Calculated properties

compound  space group  theory  calculated electronic band gap [eV]
Na2SnCl4  Cmmm  DFT (PBEsol)  2.8